bare (0001)-oriented cobalt surface, surface Co atom (bonded to 9 Co, and to Br of the adsorbate; level with the adsorbate-free surface's top heavy atom; one of 6 alike) beside intact adsorbed HfBr4, 1.19 nm⁻² coverage by PBEsol ΔSCF on r2SCAN+rVV10 geometries (remark: its lab check passed, but had no case like this; its calibration, in a metal, may not carry over; about the mean of a spin-split line) → BE(Co 2p3/2) relative to the Fermi edge with single-line experimental calibration 778.14 eV